DFT results

r2SCAN+rVV10 predicts that the polar Pca2₁ phase of HfO2 with 9.38 cat.% Ga and 9.38 cat.% V (0 GPa, Hf26Ga3V3O64 quasirandom supercell, single configuration) has an average dynamical charge of Ga, Born (transverse) of 3.50 e, an average dynamical charge of Hf, Born (transverse) of 5.27 e, an average dynamical charge of V, Born (transverse) of 5.48 e and an average dynamical charge of O, Born (transverse) of -2.56 e.
r2SCAN molecular dynamics predicts that one impact of a neutral 50 eV Ar atom on Si(111), with one H on each top Si atom, after 5.2 exchanges per nm² of H for F (incident along the normal, on a line that passes 1.28 Å from F 1.6 Å above the top and 1.25 Å from Si 0.1 Å below the top, slab at 0 K) (remark: one trajectory, not a mean) has a maximum H recoil energy in the slab of 0.33 eV.